Compound, Symmetry, System, Functional, Result
orthorhombic Ti1 W1, "Cmmm, No. 65", -, GGA-PBE, lowest optical-branch frequency at the BZ center (negative for an imaginary mode) 145.9 1/cm
tetragonal Se5 W1 Zr1, "I4mm, No. 107", at 1.5 GPa, GGA-PBE, relative volume change -3.944 %